Crystal & Space group & Case & Functional & Remark & Result \\
\hline
Nb & Im-3m & in shear on (112) along [11-1], other stresses relaxed & PBEsol & past the first instability in r2SCAN & true stress in shear at 31.5% strain 13.4 GPa; true stress in shear at 35% strain 14.3 GPa; true stress in shear at 38.5% strain 14.9 GPa; true stress in shear at 42% strain 15.1 GPa; true stress in shear at 45.5% strain 14.6 GPa \\
tetragonal tantalum trialuminide & I4/mmm, no. 139 & D022 structure, under a constant hydrostatic pressure of 8 GPa, in shear on (001) along [010], other stresses relaxed, stress and strain counted from the hydrostatic state & PBEsol & - & true stress in shear at 21% strain 20.1 GPa \\
CoSi2 & Fm-3m & fluorite-type structure, under a constant hydrostatic tension of 2 GPa, in shear on (001) along [110], other stresses relaxed, stress and strain counted from the hydrostatic state & RPBE & - & true stress in shear at 1.4% strain 1.18 GPa; true stress in shear at 3.5% strain 2.93 GPa; true stress in shear at 7% strain 5.54 GPa; true stress in shear at 10.5% strain 7.18 GPa \\